When N substitution for O at the (100) twin boundary in m-HfO2 (charge -1, GB area of 1.10 nm² per solute atom) is calculated with DD-PBE0 (remark: not checked against measurements; no finite-size charge correction), the segregation energy from a substitutional site in bulk HfO2 (negative if bound) (most stable site) is -0.05 eV.
We ran r²SCAN ΔSCF on a complex of oxygen in an interstitial position and antimony at a substitutional site (O_i–Sb_Ge) in Ge (at the measured lattice, charge +1, atom: Ge with 1 O at 1.79 Å, 2 Ge at 2.41 to 2.42 Å and 1 Sb at 2.60 Å, 1.8 Å from the defect) (remark: such values missed their lab check; one k-point can split like atoms by about 0.3 eV; it made Ge-O's shifts about four times too small) and found that its core-level Ge 2p binding-energy shift (relative to the perfect crystal) is 0.66 eV.
When the reaction AlH3Cl* → AlH3* + Cl* on Al-terminated NiAl(100) is calculated with rev-vdW-DF2 (remark: this method puts whole depositions too far uphill), the reaction energy (each species adsorbed separately) is -0.17 eV.
When strontium incorporated on the aluminum sublattice (SrAl) in cubic Al3GaP4 (space group P-43m, no. 215) (ordered alloy) is calculated with r²SCAN with HSE06 band edges + a polaron self-interaction correction (remark: a charge may not be stable; this method missed its lab check on levels), the zero phonon line (electron capture at charge 0) is 1.47 eV, the relaxation energy (electron capture at charge 0) is 0.22 eV, the mean phonon energy (electron capture at charge 0) is 32 meV, the lower bound on the Huang Rhys factor (electron capture at charge 0) is 7.0, the classical barrier to nonradiative capture (electron capture at charge 0) is 1.74 eV and the emission width at 300 K (electron capture at charge 0) is 0.27 eV.
We ran optB88-vdW//rev-vdW-DF2 on Rh(CH2CHCH2)(CO)2 adsorbed on the Rh(211) surface precovered with 7.5 × 10^14 CO/cm² (supercell area of 1.07 nm²) (remark: the same calculation in rev-vdW-DF2 missed its lab check on clean surfaces; the layer rearranges into a higher form than its reference, and a lower one may exist; it binds differently on the clean surface) and found that its change in adsorption energy from the clean surface (positive if weaker) is 1.77 eV.
We ran optB88-vdW//rev-vdW-DF2 on the surface reaction H2O2(ads) → 2 OH(ads) on Ir(111) with 1.9 EtCp per nm² coadsorbed (supercell area of 1.61 nm²) (remark: not checked against measurements) and found that its reaction energy (each species adsorbed separately) is -2.48 eV.
We ran r²SCAN on r²SCAN+rVV10 geometries on a C atom (bonded to 3 H and O; C-O 1.48 Å) of intact adsorbed SiPh(OMe)3 on dried a-SiO2 with strained, exposed Si atoms and 1.4 free OH groups per nm² (adsorption density 0.69 nm⁻²) (remark: one small patch, and a learned potential made the glass; the surface is metastable, as it has a lower form; at best metastable, as a reacted form is lower) and found that its Bader charge of C (ground state) is 0.37 e, its Bader charge of C (with the core hole, counting its charge) is -0.61 e and its adsorbate's gain of Bader electrons with the core hole (which overstates the charge transfer) is 0.09.
We ran rev-vdW-DF2 on the reaction SiHBr* → SiBr* + H* on Si-terminated Mo5Si3(110) (remark: not checked against measurements) and found that its reaction energy (each species adsorbed separately) is -0.24 eV.
When a regular Hf-O bond near the interface of amorphous-SiO2-supported orthorhombic HfO2(100) (0.6 Å into the orthorhombic HfO2 from interface 1, total charge 0, reaction: Hf-O + H2 → Hf-H + H-O) is calculated with HSE06 (remark: one path at one site in one model; not checked against measurements), the forward barrier is 1.59 eV, the reverse barrier is 0.88 eV and the reaction energy (final less initial state) is 0.71 eV.
We ran r²SCAN+rVV10 on rescaled rev-vdW-DF2 geometries on one silver atom incorporated substitutionally on the titanium sublattice 1.0 Å beneath the C49-TiSi2(021) surface terminated by silicon (axes a < c < b, Ag shifts off its nominal site) (remark: the same calculation in rev-vdW-DF2 missed its lab check on pure metals; the real surface would probably be partly covered by its own adatoms) and found that its substitution energy (Ag taken from solid Ag, Ti returned to solid Ti) is 2.78 eV and its segregation energy (from the like site 4.5 Å deep, negative if this site is favored) is -1.70 eV.
When H at the coincidence interface of Cu(111) with N-terminated wurtzite AlN(000-1) (one solute atom per 0.72 nm², matched at 13:9 surface cells, rotated by 13.9°, AlN strained by -2.2% and -2.2%) is calculated with RPBE (remark: the same calculation in r2SCAN missed its lab check; an idealized interface, with no sites tried inside the AlN; the cell's two interfaces act on each other across the thin layer; the fracture surfaces are metastable; the conductor would break within itself first), the Rice-Wang change in the work of separation per solute atom (negative if embrittling) (solute on the Cu fracture surface) is 0.59 eV.
When a Zn atom (bonded to 4 O; 3.50 Å from the defect) at interstitial H (charge +1; as a hydroxyl; nearest metals Ga at 2.4 Å, Zn at 2.5 Å, Ga at 2.6 Å, Zn at 3.1 Å and Zn at 3.1 Å) in amorphous oxide of Ga and Zn in the atomic ratio 1:1 is calculated with r2SCAN (remark: not checked against measurements; a learned potential made the glass; includes a lasting rearrangement of the glass; without the cell's charged background, about 0.2 eV higher per unit of positive charge; with the core hole its sign may differ), the initial-state Zn 1s binding-energy shift (relative to its element's mean in the defect-free film) is -0.20 eV and the initial-state Zn 1s binding-energy shift (relative to the same atom without the defect) is 0.13 eV.